Simulation summary

formula	method	remark	result
substitutional F on one S site with an adjacent S vacancy on the opposite side of free-standing monolayer 2H-MoS2	HSE	a lower bound, as the guest's own compounds aren't counted; not checked against measurements	formation energy of the neutral defect under Mo-rich conditions, with μ_F referenced to F2 gas -0.66 eV; formation energy of the neutral defect under S-rich conditions, with μ_F referenced to F2 gas 2.26 eV
Hf on Mo's site beside a vacancy of Te in free-standing monolayer 2H-MoTe2	r²SCAN+rVV10	a lower bound, as the guest's own compounds aren't counted; not checked against measurements	zero-charge defect formation energy, molybdenum-rich growth conditions, bulk hcp Hf as reference phase 1.21 eV; zero-charge defect formation energy, tellurium-rich growth conditions, bulk hcp Hf as reference phase 0.88 eV
substitutional O on one Se site with an adjacent Se vacancy on the opposite side of free-standing monolayer 2H-MoSe2	r²SCAN+rVV10	not checked against measurements	E^f[D^0] with O2 gas and solid Se as reservoirs 1.08 eV
an adatom of Cl on free-standing monolayer 1T-HfSe2	r²SCAN+rVV10	depends on the cell's size; not checked against measurements	defect formation energy in the neutral charge state, with the chemical potential set by Cl2 gas 0.02 eV
an adatom of Ni on free-standing monolayer 2H-WS2	r²SCAN+rVV10	not checked against measurements	formation enthalpy of the neutral defect with respect to fcc Ni 1.85 eV
Os on W's site in free-standing monolayer 2H-WSe2	rev-vdW-DF2	not checked against measurements	formation enthalpy of the neutral defect with respect to hcp Os and bcc W 2.57 eV
In on Sn's site beside a vacancy of S in free-standing monolayer 1T-SnS2	r²SCAN+rVV10	a lower bound, as the guest's own compounds aren't counted; not checked against measurements	neutral defect formation energy under Sn-rich conditions, with μ_In referenced to solid In 0.79 eV; neutral defect formation energy under S-rich conditions, with μ_In referenced to solid In 0.10 eV
free-standing pentagonal PdSe2 ML with Ag on one Pd site	HSE	a hybrid suits the metal reservoir poorly; not checked against measurements	formation energy when neutral (from fcc Ag and fcc Pd) 1.60 eV
C_Se point defect in unsupported puckered 2D GeSe	rev-vdW-DF2	not checked against measurements	formation energy when neutral (from graphite and solid Se) 3.97 eV
an adatom of Au on free-standing monolayer PdS2 (pentagonal)	r²SCAN+rVV10	not checked against measurements	formation enthalpy of the neutral defect with respect to fcc Au 2.32 eV
Rh_Pt in free-standing monolayer 1T-PtSe2	rev-vdW-DF2	a lower bound, as the guest's own compounds aren't counted; not checked against measurements	formation energy of the neutral defect under Pt-rich conditions, with μ_Rh referenced to fcc Rh 0.60 eV; formation energy of the neutral defect under Se-rich conditions, with μ_Rh referenced to fcc Rh -0.28 eV
interstitial atom of S sitting inside the free-standing GaS monolayer	r²SCAN+rVV10	not checked against measurements	q = 0 formation energy w.r.t. α-S 0.28 eV; neutral defect formation energy (Ga-rich) 1.75 eV; neutral defect formation energy (S-rich) 0.28 eV
C on As's site in free-standing monolayer arsenene (buckled honeycomb)	rev-vdW-DF2	not checked against measurements	formation energy when neutral (from graphite and solid As) 2.93 eV; formation energy when neutral (with As from the monolayer itself and the rest from the elements) 3.05 eV
O adatom (on S face) on free-standing Janus 2H-MoSSe monolayer	rev-vdW-DF2	not checked against measurements	defect formation energy in the neutral charge state, with the chemical potential set by O2 gas -0.58 eV
Ge on N's site in free-standing monolayer h-BN	r²SCAN+rVV10	depends on the cell's size; a lower bound, as the guest's own compounds aren't counted; not checked against measurements	neutral-state formation energy, B-rich, relative to Ge in the cubic diamond structure (Fd-3m) 5.26 eV; neutral-state formation energy, N-rich, relative to Ge in the cubic diamond structure (Fd-3m) 7.94 eV
Au_S in free-standing monolayer 1T-HfS2	rev-vdW-DF2	depends on the cell's size; a lower bound, as the guest's own compounds aren't counted; not checked against measurements	formation energy of the neutral defect under Hf-rich conditions, with μ_Au referenced to fcc Au 0.16 eV; formation energy of the neutral defect under S-rich conditions, with μ_Au referenced to fcc Au 2.52 eV